Calculated properties

| formula | symmetry | theory | result |
|---|---|---|---|
| cubic Ac2CdSe4 | Fd-3m | HSE06 hybrid DFT | calculated smallest valence-to-conduction band separation at the same k-point 1.47 eV |
| cubic LiRhIn2 | Fm-3m | r2SCAN meta-GGA | magnetic moment 0.0 μB/atom |